Computed values

r²SCAN run on Ca36SnN12Te17 in C2 finished: E_f = -1.50 eV atom⁻¹
r²SCAN run on CuGe2 in Cmcm finished: calculated bandgap energy = 0.00 eV